| Crystal | Symmetry | System | experiment | Method | Theoretical minimum direct band gap [eV] |
|---|---|---|---|---|---|
| O3Y2 (0001) | R-3c | 10.0-Å-thick slab | bulk O3Y2 (Ia-3): band gap 5.6 eV (approximate) | DFT (PBEsol) | 2.617 |
| BiInSb2Te6 | Cm | sheet, 1 layer | - | DFT-LDA | 0.810 |